First-principles data

DFT-LDA predicts that CdInPSe (R3m, rhombohedral) has a mean atomic volume of 26.2 A^3/atom. GGA-PBEsol predicts that Ta3In (P4/mmm) (+2.4% uniaxial strain along [001]) has a mean atomic volume of 18.5 A^3/atom.